We ran r2SCAN on Ca5Ni2In [I4/mcm] and found that its bulk elastic modulus is 35 GPa.

We ran r2SCAN on CaMgAlCN [P3m1] and found that its E<sub>form</sub> is -0.64 eV/atom.